{"compound": "In3 S2 Sb1", "space_group": "Pmn2_1", "method": "r2SCAN+rVV10", "band center ε_5p − E_F of occupied Sb states [eV]": -3.22, "S 3p electron count per atom (filled states)": 4.6, "band center ε_3p − E_F of occupied S states [eV]": -3.84}
{"compound": "Al1 Mg1 O5 P1", "space_group": "P2_1/c", "method": "r2SCAN with spin–orbit coupling", "electronic band gap at the r2SCAN+SOC level [eV]": 5.88}
{"compound": "Ge1 Sn2 Y1", "space_group": "P4/mmm", "method": "r2SCAN", "absorption cross section per unit volume of a small sphere in water from 400 to 700 nm [μm²/μm³]": 11, "absorption cross section per unit volume of a small sphere in water from 700 to 1350 nm [μm²/μm³]": 2.6}
{"compound": "O4 Pt1 V1", "space_group": "I4_1md", "method": "r2SCAN", "m_h (∥ ab) [mₑ]": 2.7, "hole effective mass along c [mₑ]": 3.5}
{"compound": "cobaltous sulfate", "space_group": "Pnma", "method": "HSE06", "calculated lowest direct bandgap [eV]": 5.04}
{"compound": "Cl5 Cs2 O1 Re1", "space_group": "I4mm", "method": "r2SCAN+rVV10", "E_above_hull [meV per atom]": 51, "atomization energy per atom [eV atom⁻¹]": 3.84, "D_calc [g/cm^3]": 4.19, "energy of formation including the spin-orbit interaction [eV atom⁻¹]": -1.730}
{"compound": "Al1 Ru4 Ta3", "space_group": "P4/mmm", "method": "r2SCAN", "net magnetic moment μ [Bohr magnetons per atom]": 0.00}
{"compound": "Ce2 Rb1 S6 Tl3", "space_group": "C2/m", "method": "r2SCAN+rVV10", "hole effective mass along the b axis [mₑ]": 2.2, "hole effective mass at 5 degrees from the crystallographic c direction [mₑ]": 2.6, "valence-band hole effective mass at an angle of 5° to the reciprocal axis a* [mₑ]": 11}
{"compound": "CrIr", "space_group": "Cmmm", "method": "r2SCAN", "absolute value of the spin moment μ_S at the Cr site (SOC included) [Bohr magnetons]": 2.22}
{"compound": "RbAuGa2Br8", "space_group": "P-3", "method": "r2SCAN+rVV10", "effective mass of electrons [mₑ]": 0.35}
{"compound": "HfSn2", "space_group": "Fddd", "method": "r2SCAN", "unscreened free-carrier plasma energy ħω_p [eV]": 5.15, "smallest principal value of unscreened ħω_p [eV]": 4.99, "lowest bulk plasmon energy [eV]": 14.98, "total solar absorptance of an opaque surface [%]": 42, "daylight transmittance of a 10 nm film [%]": 19, "hyperbolic bandwidth [eV]": 0.00}
{"compound": "Pd2 Sc3 Si4", "space_group": "C2/m", "method": "r2SCAN", "PDOS(E_F) of scandium 3d orbitals per eV per atom of Sc": 0.56, "PDOS(E_F) of palladium 4d orbitals per eV per atom of Pd": 0.17, "PDOS(E_F) of silicon 3p orbitals per eV per atom of Si": 0.18}